First-principles data

[DFT (r2SCAN)] 3C-SiC (F-43m), Ag on Si's site, net spin 3 μB at charge 0 and 2 μB at charge -1 (remark: the spin is unsure; the carrier changes its orbital on the way; such barriers missed their lab check, and real ones can be far lower): Marcus barrier height for electron trapping at the defect with charge 0 = 0.05 eV, activation barrier for capture of a hole at charge -1, Marcus model = 1.22 eV
[DFT (r2SCAN)] zinc-blende gallium arsenide, complex of H in an interstitial position and an As vacancy, μ_tot(q = +1) = 1 μB, μ_tot(q = 0) = 0 μB (remark: one charge is never the lowest (negative U); one vibration describes it poorly; from an extrapolated curve; such barriers missed their lab check, and real ones can be far lower): Marcus barrier height for electron trapping at the defect with charge +1 = 0.02 eV, classical hole capture barrier at charge 0 from the configuration coordinate diagram = 0.16 eV, activation barrier for capture of a hole at charge 0, Marcus model = 0.11 eV
[hybrid DFT (HSE06)] C (Fd-3m), interstitial B, net spin 1 μB at charge 0 and 0 μB at charge -1 (remark: the same atoms are lower as another defect; may be a broken-symmetry spin state; it has rearranged away from the named sites; other motions may carry the capture; such barriers missed their lab check, and real ones can be far lower): Marcus barrier height for electron trapping at the defect with charge 0 = 1.98 eV
[hybrid DFT (HSE06)] c-silicon, complex of Zn at a substitutional site and Zn at a substitutional site, μ_tot(q = -1) = 1 μB, μ_tot(q = -2) = 0 μB (remark: other motions may carry the capture; such barriers missed their lab check, and real ones can be far lower): activation barrier for capture of a hole at charge -2, Marcus model = 1.39 eV
[hybrid DFT (HSE06)] alpha-gallium nitride, complex of substitutional Mn on the Ga site and substitutional F on the N site, μ_tot(q = +2) = 4 μB, μ_tot(q = +1) = 5 μB (remark: such barriers missed their lab check, and real ones can be far lower): Marcus barrier height for electron trapping at the defect with charge +2 = 1.03 eV, classical hole capture barrier at charge +1 from the configuration coordinate diagram = 0.00 eV, activation barrier for capture of a hole at charge +1, Marcus model = 0.00 eV
[HISS] beta-gallium oxide (C2/m, monoclinic), substitutional S on the O site, O site in a shell of 3 Ga, mean radius 1.91 Å, charge states +2 and +1 with net moments of 0 μB and 1 μB respectively (remark: a lower electronic state was found; one charge is never the lowest (negative U); one vibration describes it poorly; the host also self-traps holes; from an extrapolated curve; such barriers missed their lab check, and real ones can be far lower): activation barrier for capture of a hole at charge +1, Marcus model = 0.02 eV
[DD-r2SCAN] polar orthorhombic hafnium oxide (Pca2_1, orthorhombic), substitutional Al on the Hf site, μ_tot(q = 0) = 1 μB, μ_tot(q = -1) = 0 μB (remark: the same atoms are lower as another defect; the carrier changes its orbital on the way; such barriers missed their lab check, and real ones can be far lower): activation barrier for capture of a hole at charge -1, Marcus model = 0.00 eV
[DFT (r2SCAN)] bixbyite In2O3 (Ia-3), Se on O's site, net spin 1 μB at charge +3 and 0 μB at charge +2, in a metastable form at charge +3 (remark: it has rearranged away from the named sites; one charge is never the lowest (negative U); one charge would lose its carrier to a band; from an extrapolated curve; such barriers missed their lab check, and real ones can be far lower): Marcus barrier height for electron trapping at the defect with charge +3 = 1.23 eV